First-principles data

[r2SCAN meta-GGA] orthorhombic GaAg3 (space group Pmmn): absorption of a small sphere in water (400 to 700 nm) = 20 μm²/μm³, absorption of a small sphere in water (700 to 1350 nm) = 1.9 μm²/μm³
[r2SCAN meta-GGA] NiCu (space group Cmmm): absorption of a small sphere in water (400 to 700 nm) = 19 μm²/μm³, absorption of a small sphere in water (700 to 1350 nm) = 4.3 μm²/μm³
[r2SCAN meta-GGA] monoclinic In2Ag2Cu (space group C2/c): absorption of a small sphere in water (400 to 700 nm) = 9.6 μm²/μm³, absorption of a small sphere in water (700 to 1350 nm) = 2.2 μm²/μm³
[r2SCAN meta-GGA] tetragonal Ga8Pd4Ca (space group I4/mmm): absorption of a small sphere in water (400 to 700 nm) = 15 μm²/μm³, absorption of a small sphere in water (700 to 1350 nm) = 4.2 μm²/μm³
[r2SCAN meta-GGA] orthorhombic Au2Cu3Ni (space group Cmmm): absorption of a small sphere in water (400 to 700 nm) = 21 μm²/μm³, absorption of a small sphere in water (700 to 1350 nm) = 3.6 μm²/μm³
[r2SCAN meta-GGA] cubic ZnFe4Nb (space group F-43m): absorption of a small sphere in water (400 to 700 nm) = 12 μm²/μm³, absorption of a small sphere in water (700 to 1350 nm) = 4.0 μm²/μm³
[r2SCAN meta-GGA] CaPt3 (space group R-3m): absorption of a small sphere in water (400 to 700 nm) = 18 μm²/μm³, absorption of a small sphere in water (700 to 1350 nm) = 3.9 μm²/μm³
[r2SCAN meta-GGA] hexagonal NbTaSn2S4 (space group P-6m2): absorption of a small sphere in water (400 to 700 nm) = 18 μm²/μm³, absorption of a small sphere in water (700 to 1350 nm) = 6.7 μm²/μm³
[r2SCAN meta-GGA] orthorhombic Ga5Ni6Mg (space group Cmmm): absorption of a small sphere in water (400 to 700 nm) = 23 μm²/μm³, absorption of a small sphere in water (700 to 1350 nm) = 8.7 μm²/μm³
[r2SCAN meta-GGA] ThRu2Ge2 (space group I4/mmm): absorption of a small sphere in water (400 to 700 nm) = 12 μm²/μm³, absorption of a small sphere in water (700 to 1350 nm) = 6.9 μm²/μm³
[r2SCAN meta-GGA] orthorhombic Ga4PdIrSr2 (space group Amm2): absorption of a small sphere in water (400 to 700 nm) = 27 μm²/μm³, absorption of a small sphere in water (700 to 1350 nm) = 5.5 μm²/μm³
[r2SCAN meta-GGA] LaMgIr (space group Pnma): absorption of a small sphere in water (400 to 700 nm) = 14 μm²/μm³, absorption of a small sphere in water (700 to 1350 nm) = 5.8 μm²/μm³
[r2SCAN meta-GGA] SrCaPd2Zn (space group Imm2): absorption of a small sphere in water (400 to 700 nm) = 30 μm²/μm³, absorption of a small sphere in water (700 to 1350 nm) = 7.6 μm²/μm³
[r2SCAN meta-GGA] monoclinic RhNi (space group C2/m): absorption of a small sphere in water (400 to 700 nm) = 9.6 μm²/μm³, absorption of a small sphere in water (700 to 1350 nm) = 2.5 μm²/μm³
[r2SCAN meta-GGA] monoclinic Zn3Ru2La4 (space group C2/m): absorption of a small sphere in water (400 to 700 nm) = 15 μm²/μm³, absorption of a small sphere in water (700 to 1350 nm) = 5.6 μm²/μm³
[r2SCAN meta-GGA] tetragonal AlIr2Mg2 (space group P4/mbm): absorption of a small sphere in water (400 to 700 nm) = 16 μm²/μm³, absorption of a small sphere in water (700 to 1350 nm) = 4.2 μm²/μm³
[r2SCAN meta-GGA] rhombohedral Al4Ir2NiCa (space group R-3m): absorption of a small sphere in water (400 to 700 nm) = 24 μm²/μm³, absorption of a small sphere in water (700 to 1350 nm) = 5.3 μm²/μm³
[r2SCAN meta-GGA] monoclinic Mo2YLaC3 (space group Cm): absorption of a small sphere in water (400 to 700 nm) = 13 μm²/μm³, absorption of a small sphere in water (700 to 1350 nm) = 6.6 μm²/μm³
[r2SCAN+rVV10] monoclinic Ac4B4Br5 (space group C2/m): absorption of a small sphere in water (400 to 700 nm) = 12 μm²/μm³, absorption of a small sphere in water (700 to 1350 nm) = 10 μm²/μm³
[r2SCAN meta-GGA] tetragonal NiTa4P (space group I422): absorption of a small sphere in water (400 to 700 nm) = 11 μm²/μm³, absorption of a small sphere in water (700 to 1350 nm) = 4.2 μm²/μm³
[r2SCAN meta-GGA] tetragonal Zn2TaMg (space group P4/mmm): absorption of a small sphere in water (400 to 700 nm) = 10 μm²/μm³, absorption of a small sphere in water (700 to 1350 nm) = 5.5 μm²/μm³
[r2SCAN meta-GGA] Ca2AuGe2Si (space group Fmmm): absorption of a small sphere in water (400 to 700 nm) = 10 μm²/μm³, absorption of a small sphere in water (700 to 1350 nm) = 6.8 μm²/μm³
[r2SCAN meta-GGA] monoclinic BiBaKPoO6 (space group P21/m): absorption of a small sphere in water (400 to 700 nm) = 13 μm²/μm³, absorption of a small sphere in water (700 to 1350 nm) = 19 μm²/μm³
[r2SCAN meta-GGA] γ′-tetrairon nitride: absorption of a small sphere in water (400 to 700 nm) = 14 μm²/μm³, absorption of a small sphere in water (700 to 1350 nm) = 6.0 μm²/μm³